Calculated properties

HSE06 predicts that K2CoF2Br2 (C2/m) (+2% biaxial strain in the (001) plane, other dimensions held) has a mean distance to the nearest neighbour of 2.363 Å, a shortest distance from F to its first shell of neighbours of 1.929 Å and a longest distance from F to its first shell of neighbours of 1.929 Å.
r²SCAN gives Hf<sub>3</sub>VN<sub>4</sub> (P-6m2) (in the unit cell of Hf<sub>3</sub>NbN<sub>4</sub>) a mean distance to the nearest neighbour of 2.238 Å and a mean distance from the V site to its 6 nearest neighbours of 2.189 Å.
r²SCAN gives In<sub>4</sub>Al<sub>2</sub>As<sub>3</sub>Sb<sub>3</sub> (P3m1) (in the unit cell of In<sub>4</sub>Ga<sub>2</sub>As<sub>3</sub>Sb<sub>3</sub>) a mean distance to the nearest neighbour of 2.643 Å and a mean distance from the Al site to its 4 nearest neighbours of 2.606 Å.
rVV10 gives Ga2Al2Te3Se3 (Cm) (on the lattice of Ga2Al2Te3S3) a mean distance to the nearest neighbour of 2.501 Å and a mean distance from the Se site to its first shell of neighbours of 2.549 Å.
r2SCAN+rVV10 predicts that ZrSeTe (C2/m) (+1.6% axial strain along [100] at fixed cross-section) has a mean distance to the nearest neighbour of 2.759 Å, a shortest distance from Se to its first shell of neighbours of 2.681 Å and a longest distance from Se to its first shell of neighbours of 2.691 Å.
r²SCAN predicts that ScGaAlN<sub>3</sub> (P3m1) (+1.5% biaxial strain in (0001), no Poisson relaxation) has a mean distance to the nearest neighbour of 2.131 Å, a shortest distance from Al to its first shell of neighbours of 2.102 Å and a longest distance from Al to its first shell of neighbours of 2.107 Å.
r²SCAN gives niobium diphosphide (C2/m) (+1% biaxial strain in (001), no Poisson relaxation) a mean distance to the nearest neighbour of 2.477 Å, a shortest distance from P to its first shell of neighbours of 2.212 Å and a longest distance from P to its first shell of neighbours of 2.934 Å.
r²SCAN gives chalcopyrite CuInS2 (I-42d) (+3% biaxial strain in the (001) plane, other dimensions held) a mean distance to the nearest neighbour of 2.407 Å, a shortest distance from In to its first shell of neighbours of 2.529 Å and a longest distance from In to its first shell of neighbours of 2.529 Å.
r²SCAN predicts that SrMgAu<sub>2</sub> (P4/mmm) (in the unit cell of CaMgAu<sub>2</sub>) has a mean distance to the nearest neighbour of 2.909 Å and a mean distance from the Sr site to its 14 nearest neighbours of 3.293 Å.
r²SCAN gives Zr6AlC (R-3) (on the lattice of Zr6AlO) a mean distance to the nearest neighbour of 2.356 Å and a mean distance from the C site to its 6 nearest neighbours of 2.248 Å.
r2SCAN+rVV10 predicts that W<sub>2</sub>TiMoTe<sub>8</sub> (P-6m2) (+1.5% axial strain along [11-20] at fixed cross-section) has a mean distance to the nearest neighbour of 2.736 Å, a shortest distance from Te to its first shell of neighbours of 2.729 Å and a longest distance from Te to its first shell of neighbours of 2.756 Å.
r²SCAN predicts that Ti<sub>6</sub>Nb<sub>2</sub>VZn<sub>3</sub> (Cmmm) (+2.4% biaxial strain in (001), no Poisson relaxation) has a mean distance to the nearest neighbour of 2.760 Å, a shortest distance from V to its first shell of neighbours of 2.731 Å and a longest distance from V to its first shell of neighbours of 3.277 Å.